Computed values

When a freestanding sheet of W3TeSe5 is calculated with Stillinger-Weber (force field) (remark: doubtful: the cell and its end members may not have kept one structure), the mixing enthalpy ΔH_mix with respect to WTe2 and WSe2 in the same 2D structure is 12.70 meV atom⁻¹.